First-principles data

tetragonal O₃PbTi / RPBE / calculated Eg: 1.75 eV
rock-salt LaTe (space group Fm3̄m, cubic), (110) plane strained biaxially by +1.5% / r²SCAN / calculated Eg: 0.00 eV [experiment: unstrained LaTe (NaCl type, Fm-3m): band gap = 0 eV (a metal, no gap)]